Calculated properties

PBE0-D3(BJ)//ωB97X-D3(BJ) gives gaseous SnMe3(OMe) (name: methoxotrimethyltin) (remark: not checked against measurements) a vertical ionization energy of 8.84 eV and an adiabatic ionization potential of 8.38 eV.
PBE0-D3(BJ)//ωB97X-D3(BJ) gives gaseous Ni(OH)2 (name: dihydroxonickel) (remark: not checked against measurements) a vertical ionization energy of 10.25 eV, an adiabatic ionization potential of 9.98 eV, a vertical electron affinity (VEA) of 1.30 eV, an adiabatic electron affinity Eea of 1.53 eV and an anion vertical electron detachment energy (VEDE) of 1.74 eV.
ωB97M-V//ωB97X-D3(BJ) predicts that gaseous Zr(MeCp)Me (name: methyl(methylcyclopentadienyl)zirconium) (remark: not checked against measurements) has a vertical ionization energy of 5.70 eV, an adiabatic ionization potential of 5.60 eV and a vertical electron affinity (VEA) of 0.24 eV.
B2GP-PLYP-D3(BJ)//ωB97X-D3(BJ) predicts that gaseous Hf(NEtMe)3 (name: tris(ethylmethylamido)hafnium) (remark: not checked against measurements) has a vertical ionization energy of 5.22 eV and an adiabatic ionization energy (rearranged cation) of 4.74 eV.
ωB97M-V//ωB97X-D3(BJ) gives gaseous Ni(MeCp)F (name: fluoro(methylcyclopentadienyl)nickel) (remark: not checked against measurements; spin-contaminated) a vertical ionization energy of 8.57 eV and an adiabatic ionization potential of 8.31 eV.
r2SCAN-D4//ωB97X-D3(BJ) gives gaseous Ta(OEt) (name: ethoxotantalum) (remark: not checked against measurements) a vertical ionization energy of 6.20 eV, a vertical electron affinity (VEA) of 0.39 eV, an adiabatic electron affinity Eea of 0.53 eV and an anion vertical electron detachment energy (VEDE) of 0.58 eV.
PBE0-D3(BJ)//ωB97X-D3(BJ) predicts that gaseous GeH(vinyl) (name: hydrido(vinyl)germanium) (remark: not checked against measurements) has a vertical ionization energy of 8.66 eV, an adiabatic ionization energy (rearranged cation) of 7.17 eV, a vertical electron affinity (VEA) of 0.96 eV, an adiabatic electron affinity Eea of 1.06 eV and an anion vertical electron detachment energy (VEDE) of 1.07 eV.
PBE0-D3(BJ)//ωB97X-D3(BJ) predicts that gaseous SiMe2(NMe2)2 (name: bis(dimethylamino)dimethylsilane) (remark: not checked against measurements) has a vertical ionization energy of 7.57 eV and an adiabatic ionization potential of 7.01 eV.